Simulation summary

Crystal & Symmetry & Case & Theory & Remark & Result \\
\hline
monoclinic YLa$_2$Mg & C2/m & (100) facet, 7.8 Å slab & r2SCAN & - & density of states N(E) averaged over approximately E$_F$ ± 0.2 eV 1.397 states/eV per atom \\
tetragonal NbTiC$_2$ & P4/mmm & (110) facet, 8.8 Å slab & r2SCAN & - & density of states N(E) averaged over approximately E$_F$ ± 0.2 eV 0.243 states/eV per atom \\
Ag5Al3 & C2/m & (100) surface, 9.2 Å film & r2SCAN & - & density of states N(E) averaged over approximately E$_F$ ± 0.2 eV 0.315 states/eV per atom \\
Bi$_3$SnAu$_3$ & - & (10$\bar{1}$1) slab, film thickness ~14 Å, plane indexed on the ordered lattice, As replacing the outermost Bi atoms & HSE06 & doubtful & density of states N(E) averaged over approximately E$_F$ ± 0.2 eV 0.313 states/eV per atom \\
Mg3Sc4Hf & P4/mmm & (110) surface, 6.8 Å film & HSE06 & - & density of states N(E) averaged over approximately E$_F$ ± 0.2 eV 0.859 states/eV per atom \\
trigonal Sc$_2$C & P$\bar{3}$m1 & (10$\bar{1}$0) facet, 8.5 Å slab & HSE06 & - & density of states N(E) averaged over approximately E$_F$ ± 0.2 eV 0.631 states/eV per atom \\
tetragonal Al$_2$GaV$_5$ & I4/mmm & (100) facet, 7.3 Å slab & r2SCAN & - & density of states N(E) averaged over approximately E$_F$ ± 0.2 eV 0.817 states/eV per atom \\
orthorhombic W$_2$VGeSi$_5$ & Fmm2 & - & PBEsol & - & density of states N(E) averaged over approximately E$_F$ ± 0.2 eV 0.324 states/eV per atom; G$_{VRH}$ 168.1 GPa; Hill Young's modulus E$_H$ 397.8 GPa; Poisson's ratio (Hill) 0.183; isotropic aggregate V$_P$ 7.051 km/s; v$_t$ (polycrystal) 4.391 km/s \\